First-principles data

When orthorhombic Zn5AuZr6 [#71] is calculated with r²SCAN, the mean net atomic charge of Zr from Bader analysis is 1.17 e, the mean net atomic charge of Au from Bader analysis is -1.83 e and the mean net atomic charge of Zn from Bader analysis is -1.04 e.

When triclinic SiSCl [#2] is calculated with r2SCAN+rVV10, the mean net atomic charge of Si from Bader analysis is 2.10 e, the mean net atomic charge of S from Bader analysis is -1.34 e and the mean net atomic charge of Cl from Bader analysis is -0.76 e.

When orthorhombic MnZrSi [#62] is calculated with r²SCAN, the mean net atomic charge of Zr from Bader analysis is 1.42 e, the mean net atomic charge of Mn from Bader analysis is 0.08 e and the mean net atomic charge of Si from Bader analysis is -1.51 e.

We ran r²SCAN on rhombohedral ErLiS2 [#166] and found that its mean net atomic charge of Li from Bader analysis is 0.91 e, its mean net atomic charge of Er from Bader analysis is 1.96 e and its mean net atomic charge of S from Bader analysis is -1.44 e.

When monoclinic ZrHfCa2P4 [#10] is calculated with r²SCAN, the mean net atomic charge of Ca from Bader analysis is 1.42 e, the mean net atomic charge of Hf from Bader analysis is 1.98 e, the mean net atomic charge of Zr from Bader analysis is 1.93 e and the mean net atomic charge of P from Bader analysis is -1.69 e.

When monoclinic MoLa2O6 [#15] is calculated with r²SCAN, the mean net atomic charge of La from Bader analysis is 2.20 e, the mean net atomic charge of Mo from Bader analysis is 2.78 e and the mean net atomic charge of O from Bader analysis is -1.20 e.

When Ti4PdZn5 [P4/mmm] is calculated with r²SCAN, the mean net atomic charge of Ti from Bader analysis is 1.09 e, the mean net atomic charge of Pd from Bader analysis is -0.64 e and the mean net atomic charge of Zn from Bader analysis is -0.75 e.

We ran r²SCAN on tetragonal Zn4Au4Mg5 [#87] and found that its mean net atomic charge of Mg from Bader analysis is 1.57 e, its mean net atomic charge of Au from Bader analysis is -2.11 e and its mean net atomic charge of Zn from Bader analysis is 0.14 e.

We ran r²SCAN on monoclinic AgHfO5As [#15] and found that its mean net atomic charge of Ag from Bader analysis is 0.72 e, its mean net atomic charge of Hf from Bader analysis is 2.78 e, its mean net atomic charge of As from Bader analysis is 2.88 e and its mean net atomic charge of O from Bader analysis is -1.28 e.

We ran r²SCAN on La2C [Fd-3m] and found that its mean net atomic charge of La from Bader analysis is 1.05 e and its mean net atomic charge of C from Bader analysis is -2.01 e.

When antiperovskite TlTi3C is calculated with r²SCAN, the mean net atomic charge of Ti from Bader analysis is 1.34 e, the mean net atomic charge of Tl from Bader analysis is -1.70 e and the mean net atomic charge of C from Bader analysis is -2.32 e.

We ran r²SCAN on tetragonal Ga4Zn3IrSr2 [#115] and found that its mean net atomic charge of Sr from Bader analysis is 1.37 e, its mean net atomic charge of Ir from Bader analysis is -1.24 e, its mean net atomic charge of Zn from Bader analysis is -0.24 e and its mean net atomic charge of Ga from Bader analysis is -0.20 e.

When monoclinic Sn4SrNa2 [#15] is calculated with r²SCAN, the mean net atomic charge of Na from Bader analysis is 0.80 e, the mean net atomic charge of Sr from Bader analysis is 1.39 e and the mean net atomic charge of Sn from Bader analysis is -0.75 e.

We ran r²SCAN on ScIrPdGa [I-4m2] and found that its mean net atomic charge of Sc from Bader analysis is 1.61 e, its mean net atomic charge of Ir from Bader analysis is -1.34 e, its mean net atomic charge of Pd from Bader analysis is -0.67 e and its mean net atomic charge of Ga from Bader analysis is 0.40 e.

When orthorhombic AgGeTe2 [#31] is calculated with r2SCAN+rVV10, the mean net atomic charge of Ag from Bader analysis is 0.15 e, the mean net atomic charge of Ge from Bader analysis is 0.37 e and the mean net atomic charge of Te from Bader analysis is -0.26 e.

When Cs2AgF8 [C2/m] is calculated with r²SCAN, the mean net atomic charge of Cs from Bader analysis is 0.95 e, the mean net atomic charge of Ag from Bader analysis is 1.94 e and the mean net atomic charge of F from Bader analysis is -0.48 e.

We ran r2SCAN+rVV10 on rhombohedral Au3Cs8HBr4 [#166] and found that its mean net atomic charge of Cs from Bader analysis is 0.81 e, its mean net atomic charge of Au from Bader analysis is -0.78 e, its mean net atomic charge of H from Bader analysis is -0.78 e and its mean net atomic charge of Br from Bader analysis is -0.83 e.

We ran r2SCAN+U on CaEu3V4O12 [Pm] and found that its mean net atomic charge of Ca from Bader analysis is 1.61 e, its mean net atomic charge of Eu from Bader analysis is 1.88 e, its mean net atomic charge of V from Bader analysis is 2.11 e and its mean net atomic charge of O from Bader analysis is -1.31 e.

When tetragonal InPt2Ti2 [#136] is calculated with r²SCAN, the mean net atomic charge of Ti from Bader analysis is 1.55 e, the mean net atomic charge of Pt from Bader analysis is -1.62 e and the mean net atomic charge of In from Bader analysis is 0.14 e.

We ran r²SCAN on rhombohedral Fe7Nb2Ta4 [#166] and found that its mean net atomic charge of Ta from Bader analysis is 0.48 e, its mean net atomic charge of Nb from Bader analysis is 0.79 e and its mean net atomic charge of Fe from Bader analysis is -0.50 e.

We ran r²SCAN on monoclinic Cd2Ge2AsP3 [#5] and found that its mean net atomic charge of Cd from Bader analysis is 0.62 e, its mean net atomic charge of Ge from Bader analysis is 0.72 e, its mean net atomic charge of As from Bader analysis is -0.56 e and its mean net atomic charge of P from Bader analysis is -0.71 e.

When hexagonal In3AuRh2Mg3 [#189] is calculated with r²SCAN, the mean net atomic charge of Mg from Bader analysis is 1.57 e, the mean net atomic charge of Rh from Bader analysis is -1.34 e, the mean net atomic charge of Au from Bader analysis is -2.08 e and the mean net atomic charge of In from Bader analysis is 0.02 e.

We ran r²SCAN on cubic Ag3Ca10Sr [#225] and found that its mean net atomic charge of Sr from Bader analysis is 0.97 e, its mean net atomic charge of Ca from Bader analysis is 0.81 e and its mean net atomic charge of Ag from Bader analysis is -3.03 e.

We ran r2SCAN+rVV10 on triclinic SnP2O3Cl8 [#2] and found that its mean net atomic charge of Sn from Bader analysis is 2.40 e, its mean net atomic charge of P from Bader analysis is 3.39 e, its mean net atomic charge of O from Bader analysis is -1.49 e and its mean net atomic charge of Cl from Bader analysis is -0.59 e.